Ag1 Pd1 Si2 Sr1 [I-4m2], zirconium at the strontium position (Zr_Sr), substituted fraction x = 1/5
functional: PET-OMAD-S (machine-learned potential)
substitution energy: 0.18 eV

Al1 In2 Sb3 [P1], selenium at the antimony position (Se_Sb) (next to 3 Al, 1 In and 2 Sb), substituted fraction x = 1/18
functional: HSE
remark: doubtful: it includes the strain energy of another functional's geometry
substitution energy: -0.54 eV

Mg1 N1 Zr3 [Pmmm], oxygen at the nitrogen position (O_N), substituted fraction x = 1/6
functional: GGA-PBEsol
substitution energy: -1.47 eV

O6 Sc1 Sr2 Ta1 [C2/m], rhenium at the tantalum position (Re_Ta), substituted fraction x = 1/4
functional: r²SCAN
remark: doubtful: two programs disagree under PBEsol
substitution energy: 5.65 eV

Y8CN3 [R-3m], Hf substituting for Y (next to 3 N), 1 in 32
functional: HSE
remark: doubtful: it includes the strain energy of another functional's geometry
substitution energy: 0.49 eV

Al4 Ba1 Zn3 [P4/mmm], lead at the aluminum position (Pb_Al), substituted fraction x = 1/16
functional: OFR2
remark: doubtful: it includes the strain energy of another functional's geometry
substitution energy: 0.41 eV

Ir1 Ni2 Zn3 Zr3 [P-62m], manganese at the nickel position (Mn_Ni), substituted fraction x = 1/6
functional: PET-OMat-S (machine-learned potential)
substitution energy: 1.16 eV

Nb1 Ti2 Zn3 [P4/mmm], vanadium at the titanium position, substituted fraction x = 1/8
functional: r²SCAN
substitution energy: -0.26 eV

Pt6Cu5 [P1], Mn substituting for Cu (site 4 of 5), 1 in 15
functional: MACE-MPA-0 (machine-learned potential)
substitution energy: -0.64 eV

S1 Se7 Sn3 Ti1 [P3m1], scandium at the titanium position (Sc_Ti), substituted fraction x = 1/4
functional: HSE
remark: doubtful: it includes the strain energy of another functional's geometry
substitution energy: -0.64 eV

rhombohedral perovskite BiAlO3, phosphorus at the aluminum position (P_Al), substituted fraction x = 1/8
functional: r²SCAN
substitution energy: 6.41 eV

ordered Hf0.5Zr0.5As0.5P0.5 [P63mc], titanium at the zirconium position (Ti_Zr), substituted fraction x = 1/8
functional: optB88-vdW
remark: doubtful: it includes the strain energy of another functional's geometry
substitution energy: 0.68 eV

Sb6 Se4 Te5 [C2/m], chlorine at the selenium position (Cl_Se) (3-fold site), substituted fraction x = 1/12
functional: DFT-LDA
remark: doubtful: it includes the strain energy of another functional's geometry
substitution energy: -0.43 eV

C5 Si2 Ti2 W1 [R3m], germanium at the carbon position (Ge_C) (site 3 of 5), substituted fraction x = 1/20
functional: r²SCAN
substitution energy: 3.66 eV

Li2PdTeO6 [R3], Br substituting for Te, 1 in 4
functional: HSE
remark: doubtful: it includes the strain energy of another functional's geometry
substitution energy: 7.56 eV

scheelite-type BaMoO4 [I41/a], Lu substituting for Mo, 1 in 4
functional: HSE
substitution energy: 5.21 eV

Cu6 In6 La1 [C2/m], tin at the indium position (Sn_In) (site 2 of 3), substituted fraction x = 1/12
functional: HSE
substitution energy: 0.21 eV

Al1 As2 In5 P4 [Pm], tin at the aluminum position (Sn_Al), substituted fraction x = 1/4
functional: MS1
remark: doubtful: it includes the strain energy of another functional's geometry
substitution energy: 1.93 eV

B1 Ca1 Pt3 [P-6m2], gallium at the boron position (Ga_B), substituted fraction x = 1/6
functional: GGA-PBEsol
substitution energy: 0.09 eV

Ba2 Cu3 O5 [C2/m], chromium at the copper position (Cr_Cu) (4-fold site), substituted fraction x = 1/15
functional: GGA-PBEsol
substitution energy: -1.90 eV

CuBS2 [I-42d], Co substituting for Cu, 1 in 8
functional: HSE
remark: doubtful: it includes the strain energy of another functional's geometry
substitution energy: 0.17 eV

Sc4Ru7Ge6 [Im-3m], Si substituting for Ge, 1 in 12
functional: PET-OMAD-S (machine-learned potential)
substitution energy: -0.48 eV

Ga1 N1 Zr2 [P63/mmc], lead at the zirconium position (Pb_Zr), substituted fraction x = 1/16
functional: GGA-PBEsol
substitution energy: 3.82 eV

L12 TaRh3 [Pm-3m], Sn substituting for Rh, 1 in 24
functional: PET-OMat-S (machine-learned potential)
substitution energy: 0.59 eV

Ag1 Ga1 Zn2 [P4/mmm], cobalt at the zinc position (Co_Zn), substituted fraction x = 1/16
functional: BEEF-vdW
remark: doubtful: it includes the strain energy of another functional's geometry
substitution energy: 0.03 eV

Al2 As6 Ga3 In1 [C2], thallium at the gallium position (Tl_Ga) (site 1 of 2), substituted fraction x = 1/12
functional: AM05
remark: doubtful: it includes the strain energy of another functional's geometry
substitution energy: 1.04 eV

CdZn3Se2Te2 [P3m1], In substituting for Cd, 1 in 4
functional: HSE
remark: doubtful: it includes the strain energy of another functional's geometry
substitution energy: 1.11 eV

Pb6 S5 Te1 [P2/m], selenium at the tellurium position (Se_Te), substituted fraction x = 1/4
functional: WC
remark: doubtful: it includes the strain energy of another functional's geometry
substitution energy: -0.61 eV

LuAuSi [P-6m2], Ga substituting for Si, 1 in 8
functional: GGA-PBEsol
substitution energy: -0.08 eV

Co1 Ni2 Pd1 Te6 [R3], manganese at the nickel position (Mn_Ni) (next to 1 Pd and 6 Te), substituted fraction x = 1/6
functional: PET-OMat-S (machine-learned potential)
substitution energy: 0.16 eV

chalcopyrite CuAlTe2, manganese at the aluminum position (Mn_Al), substituted fraction x = 1/10
functional: r²SCAN
remark: doubtful
substitution energy: 0.37 eV

Au1 Ni1 Pd1 Sn2 [P3m1], antimony at the tin position (Sb_Sn) (next to 3 Ni and 3 Pd), substituted fraction x = 1/12
functional: HSE
substitution energy: 0.29 eV